Computed values

Q: What does HSE06+D3(BJ) give for an O dangling bond (backed by three Hf) with F in place of the O near the interface of amorphous HfO2 on monolayer MoS2 (2.0 Å into the amorphous HfO2 from interface 1) (remark: one site in one model; shallow levels aren't counted)?
A: The charge state of lowest formation energy for E_F from E_v to E_c of monolayer MoS2 is 0.00 e.